monoclinic AuCl4Cs (C2/c), (111)-oriented surface
functional: r²SCAN+rVV10
E_surf: 0.1 J m-2

monoclinic CuHgInTe3 (Cc), (010)-oriented surface
functional: r²SCAN+rVV10
E_surf: 0.3 J m-2

orthorhombic H4Li2Mg (Pbam), temperature: 300, mass of: Li, mass: 2.0
functional: Boltzmann equation in r²SCAN+rVV10, with Li's mass set to 2
relative coherence contribution to the lattice thermal conductivity at 300 K (BTE, r2SCAN, one element's mass changed): 5.06 %
4-phonon to total scattering rate ratio τ_4ph⁻¹/τ_tot⁻¹ for heat-carrying modes with one element's mass rescaled (phonon BTE, r2SCAN, 300 K): 8.3 %
Λ50 at 300 K (phonon BTE, r2SCAN, mass of one element changed): 24.6 nm
lattice thermal conductivity along the a axis at 300 K from the Boltzmann transport equation in r2SCAN with the atomic mass of one element changed: 7.49 W m⁻¹ K⁻¹
b-direction κph at 300 K from the Peierls–Boltzmann equation at the r²SCAN level, with one element assigned a different atomic mass: 7.90 W m⁻¹ K⁻¹
c-axis lattice thermal conductivity at 300 K from the Boltzmann transport equation in r2SCAN with the atomic mass of one element altered: 15.01 W m⁻¹ K⁻¹

tetragonal CaO5Sr4 (I4/m), temperature: 450
functional: DFT-r2SCAN
max. principal κL (450 K, BTE, r2SCAN): 4.22 W m⁻¹ K⁻¹
average lattice thermal conductivity κL at 450 K without isotope scattering (Boltzmann transport equation, r2SCAN): 4.21 W m⁻¹ K⁻¹
4ph scattering rate Γ_4ph normalised by the total rate for heat-carrying modes at 450 K (BTE with r2SCAN force constants): 11.8 %
phonon MFP at 50% of cumulative κL at 450 K from the Boltzmann transport equation with r2SCAN: 48.2 nm
κ_lat along the a axis at 450 K from the phonon Boltzmann equation in r2SCAN: 4.20 W m⁻¹ K⁻¹
κ_lat,b (450 K, BTE, r2SCAN): 4.20 W m⁻¹ K⁻¹